Calculated properties

[HSE06 hybrid DFT] BaLaCuSe4 (I4mm): calculated energy gap = 0.00 eV
[HSE06 hybrid DFT] AlBr2I (P63/mmc): calculated energy gap = 0.00 eV
[HSE06 hybrid DFT] Pb4Cd2Se3S3 (C2): calculated energy gap = 1.00 eV
[B1WC] Rb2Mg2AsSb (P4mm): calculated energy gap = 1.72 eV
[HSE06 hybrid DFT] Ba4Ge3O10 (I4/mmm), +1.5% uniaxial strain along [110], other dimensions held: calculated energy gap = 1.97 eV
[vdW-DF2] Sn2Ge2STe2Se (Pm): calculated energy gap = 0.70 eV
[PBE0+SOC] PbTa2O6 (C2/m): calculated energy gap = 4.70 eV
[HSE06 hybrid DFT] ZnSnBr6 (R-3): calculated energy gap = 1.83 eV
[HSE06 hybrid DFT] Cd6SeS3Te2 (C2), +3.6% shear strain between [100] and [010]: calculated energy gap = 1.37 eV
[WC] HfRu2B2 (I4/mmm), at 12 GPa: calculated energy gap = 0.00 eV
[HSE06 hybrid DFT] BaLaHf2O6 (P4/mmm): calculated energy gap = 0.00 eV
[HISS] Ga2NAs (P3m1), +0.5% biaxial strain in the (0001) plane: calculated energy gap = 0.00 eV